Compound	Symmetry	Case	Functional	Remark	Additional thermal resistivity at room temperature [m K/kW]
ZnInGaO4 (indium gallium zinc oxide)	R3m	As substituting for In, ordered host, defect charge +2, defect density 1E20/cm³, carrier scattering of phonons omitted, direction-averaged	HSE06 (partly with r2SCAN force constants) + T-matrix and Boltzmann transport	the same calculation in r2SCAN missed its lab check on dopants that give free carriers; the defect's scattering is probably a little low; the real, disordered material conducts heat much less well; probably a little high, from the phonon mesh	7.4